Simulation summary

[RPBE//rev-vdW-DF2] reaction chain-C6* → CCCC* + C2* on Si-terminated tetragonal MoSi2(112), chain-C6: a chain of bare carbon atoms (remark: not checked against measurements): reaction energy (each species adsorbed separately) = 1.10 eV
[DD-r2SCAN] baddeleyite-type hafnia, As dopant on an O site (As_O), on the O site with 4 Hf neighbours at a mean 2.20 Å, net spin 1 μB at charge +4 and 0 μB at charge +3 (remark: it has rearranged away from the named sites; one charge is never the lowest (negative U); an unsure charge correction; the host also self-traps holes; such values missed their lab check): vertical emission energy if radiative (hole capture at charge +3) = 1.00 eV, vertical photoionization energy (hole release from charge +4) = 2.89 eV
[DFT-PBEsol] ullmannite-type PdSSb, r2SCAN structure: mean Fermi velocity = 3.88 ×10⁵ m/s
[r2SCAN+rVV10//rev-vdW-DF2] the reaction CoH(PF3)2* → Co(PF3)2* + H* on Co/Si-terminated CoSi(100) (remark: the same calculation in rev-vdW-DF2 missed its lab check; the slab's lower magnetic state isn't used): activation barrier from the adsorbed reactant = 0.49 eV
[DFT-r2SCAN] amorphous In2O3, In atom (bonded to 6 O; 3.92 Å from the defect) at an O vacancy holding one H (charge +1; as H on metal; the missing O was bonded to 4 In; nearest metals In at 1.9 Å, In at 2.2 Å, In at 2.3 Å, In at 2.5 Å and In at 3.7 Å) (remark: not checked against measurements; a learned potential made the glass; without the cell's charged background, about 0.2 eV higher per unit of positive charge; with the core hole its sign may differ): initial-state In 1s binding-energy shift (relative to its element's mean in the defect-free film) = -0.27 eV, initial-state In 1s binding-energy shift (relative to the same atom without the defect) = 0.02 eV
[DFT-r2SCAN] V_O near the interface of SiO2 on Si0.75Ge0.25(001), Si0.75Ge0.25 lattice-matched in plane to Si, 0.9 Å into the Si0.75Ge0.25 from interface 1, total charge 0, reaction: Si-Si + HF → Si-F + H-Si (remark: one path at one site in one model; not checked against measurements): energy of the transition state relative to the neutral site alone and HF in the gas = 0.74 eV, energy of the final state relative to the neutral site alone and HF in the gas = -1.66 eV
[LAK on r2SCAN geometries] amorphous InGaZnO4 (cooled at 270 K/ps), O atom (bonded to 3 In and 1 Ga; 3.32 Å from the defect) at interstitial H (charge -1; as H on metal; nearest metals In at 1.8 Å, In at 1.9 Å, In at 2.6 Å, Zn at 3.2 Å and In at 3.6 Å) (remark: such values missed their lab check; a learned potential made the glass; usually not the lowest form at this charge): quadrupole coupling C_Q of ¹⁷O = -2.50 MHz
[DFT-PBEsol] polar Pca2₁ HfO2 containing Mg on 3.12% of cation sites together with compensating O-site vacancies on 1.56% of O sites, (111) film at -1% biaxial strain, one quasi-random Hf31MgO63 cell, uniform polarization reversal with the polar and spacer layers swapping roles (remark: not checked against measurements; another path to the same state is lower): switching barrier = 77.6 meV per formula unit